DFT results

crystal & symmetry & functional & remark & result \\
\hline
Cs4Co2W2N7 & P-1, No. 2 & r2SCAN & the magnetic order is undecided & largest atomic moment 2.14 μB; magnetisation 0.00 T \\
HfFeP & Pnma, No. 62 & r2SCAN & the magnetic order is undecided & largest atomic moment 1.29 μB; magnetisation 0.00 T; size of the spin polarisation at Fermi level 0.00 %; lead of parallel spins over the best other order -3 meV per magnetic atom \\
CoNi3H4 & Pm-3m & r2SCAN & - & largest atomic moment 1.56 μB; magnetisation 0.00 T; size of the spin polarisation at Fermi level 0.00 %; lead of parallel spins over the best other order -33 meV per magnetic atom \\
Y11W12SiO48 & P1, No. 1 & r2SCAN+U & the magnetic order is undecided & largest atomic moment 0.81 μB; magnetisation 0.16 T; lead of parallel spins over the best other order 0.0 meV per magnetic atom \\
Nd3Cu2Hf(PO4)(SO4)3(TeO3)4 & P1, No. 1 & r2SCAN+U & 4f moments left out & largest atomic moment 0.73 μB \\
Al3RuO6 & R3 & r2SCAN & the magnetic order is undecided & largest atomic moment 0.64 μB; magnetisation 0.13 T; lead of parallel spins over the best other order 0.0 meV per magnetic atom \\
V12O13 & P-1 & HSE06 & - & largest atomic moment 2.16 μB; magnetisation 0.00 T; lead of parallel spins over the best other order -286 meV per magnetic atom \\
pyrochlore Ca2Ru2O7 & - & r2SCAN+rVV10 & - & largest atomic moment 1.36 μB; magnetisation 0.00 T; lead of parallel spins over the best other order -138 meV per magnetic atom \\
Si24O48(O2) & R3m, No. 160 & r2SCAN & the magnetic order is undecided & largest atomic moment 0.58 μB; magnetisation 0.01 T; lead of parallel spins over the best other order 0.0 meV per magnetic atom \\
Cu6IrO8 & C2/m & r2SCAN & the magnetic order is undecided & largest atomic moment 0.52 μB; magnetisation 0.06 T; size of the spin polarisation at Fermi level 65 % \\
La2FeGaO6 & P21/c, No. 14 & HSE06 & - & largest atomic moment 3.98 μB; lead of parallel spins over the best other order -155 meV per magnetic atom \\
Cu5Re2O10 & P-1 & r2SCAN & - & largest atomic moment 0.29 μB; magnetisation 0.04 T; size of the spin polarisation at Fermi level 91 %; lead of parallel spins over the best other order 7 meV per magnetic atom \\
Ba2SrNiNb2O9 & P-3m1, No. 164 & r2SCAN & - & largest atomic moment 1.67 μB; magnetisation 0.00 T; lead of parallel spins over the best other order -3 meV per magnetic atom \\
Fe7N2 & C2221, No. 20 & r2SCAN & - & largest atomic moment 2.70 μB; magnetisation 0.00 T; size of the spin polarisation at Fermi level 0.00 %; lead of parallel spins over the best other order -5 meV per magnetic atom \\
Mn2Rh3Bi & P4/nmm, No. 129 & r2SCAN & - & largest atomic moment 4.07 μB; magnetisation 1.25 T; size of the spin polarisation at Fermi level 74 %; lead of parallel spins over the best other order 46 meV per magnetic atom \\
Mo2Ni21B7 & Fm-3m, No. 225 & r2SCAN & the magnetic order is undecided & largest atomic moment 0.18 μB; magnetisation 0.02 T; size of the spin polarisation at Fermi level 1 %; lead of parallel spins over the best other order 1 meV per magnetic atom \\
Nb7Mo2O9 & P4/mmm & r2SCAN & - & largest atomic moment 0.63 μB; magnetisation 0.00 T; size of the spin polarisation at Fermi level 0.00 %; lead of parallel spins over the best other order -66.1 meV per magnetic atom \\
double perovskite La2NiIrO6 & - & r2SCAN+U & - & largest atomic moment 1.66 μB; magnetisation 0.09 T; lead of parallel spins over the best other order -8 meV per magnetic atom \\
Ni16MnSi7O32 & P-42m, No. 111 & r2SCAN+U & the magnetic order is undecided & largest atomic moment 2.81 μB; magnetisation 0.07 T; lead of parallel spins over the best other order -17 meV per magnetic atom \\
Li2Ni2Mo3O12 & Pnma & r2SCAN+U & - & largest atomic moment 1.69 μB; magnetisation 0.00 T; lead of parallel spins over the best other order -5 meV per magnetic atom \\
Ba3CaU4Pt8 & Cmm2 & r2SCAN & - & largest atomic moment 2.21 μB; magnetisation 0.00 T; size of the spin polarisation at Fermi level 0.00 %; lead of parallel spins over the best other order -17.9 meV per magnetic atom \\
Ba8Sr8Ca7GdMo8O47N & P1 & r2SCAN & the magnetic order is undecided & largest atomic moment 6.83 μB; magnetisation 0.07 T; lead of parallel spins over the best other order 0.0 meV per magnetic atom \\
Ag3HgRu4O12 & R3m, No. 160 & r2SCAN & - & largest atomic moment 1.29 μB; magnetisation 0.23 T; size of the spin polarisation at Fermi level 14 %; lead of parallel spins over the best other order -64 meV per magnetic atom \\
SnV2O4 & P1, No. 1 & r2SCAN & - & largest atomic moment 1.50 μB; magnetisation 0.00 T; lead of parallel spins over the best other order -34 meV per magnetic atom \\